formula; symmetry; system; functional; remark; result
HF-induced splitting of Zr(OH)3-OZr(OH)3 (ZrO2 model cluster) at its Zr–O bond under aqueous conditions; -; microsolvated by 4 extra waters, 1 mol/L etchant, metal binds the entering ligand first; ωB97M-V/C-PCM//B3LYP-D4; "this method missed its lab check; the change with temperature is unreliable; the metal has fewer neighbors than in many solids, so may react far more easily than its film; the metal may hold too few waters; ωB97M-V's barriers on metals are below measured ones; forms with a further bridge, which can be much lower, were left out"; log10 of the Eyring rate per bond in s⁻¹ (80 °C, 1 mol/L of etchant) 2.7
diamond cubic Si; Fd-3m; interstitial F next to interstitial O, net spin 1 μB at charge 0 and 0 μB at charge -1, in a metastable form at charge 0; HISS; "one charge is never the lowest (negative U); from an extrapolated curve; such barriers missed their lab check, and real ones can be far lower"; "Marcus capture barrier (electron capture at charge 0) 0.08 eV; classical capture barrier from the configuration-coordinate curves (hole capture at charge -1) 0.00 eV; Marcus capture barrier (hole capture at charge -1) 0.00 eV"
α-cristobalite SiO2(101) with 4.9 single silanols per nm²; -; etch step (*CH2)Si(CH3)3 + HF(g) + NH3(g) → *CH3 + NH3(g) + SiF(CH3)3(g) (HF breaking the last Si-C back bond, with NH3 as the proton's relay), 1.63 nm² cell; HSE06-D3(BJ)//r²SCAN+rVV10 with a CCSD(T) cluster correction; not checked against measurements; "co-adsorption energy of both molecules before reaction (negative if bound) -1.38 eV; reaction energy (from the separated reactants to the separated products) -1.18 eV; reaction energy (from the separated reactants to the adsorbed products, before desorption) -2.15 eV; desorption energy of both gaseous products 0.97 eV"
amorphous multicomponent oxide with In, Ga and Zn cations in a mole ratio of 1:3:6; -; "O atom (bonded to 1 In, 1 Ga and 2 Zn; 3.10 Å from the defect) at an O vacancy holding one H (charge +1; as H on metal; the missing O was bonded to 1 Ga and 3 Zn; nearest metals Ga at 1.7 Å, Zn at 2.0 Å, Zn at 2.1 Å, Zn at 2.6 Å and Zn at 3.4 Å)"; HSE06 on r²SCAN geometries; "such values missed their lab check; a learned potential made the glass"; quadrupole coupling C_Q of ¹⁷O 3.66 MHz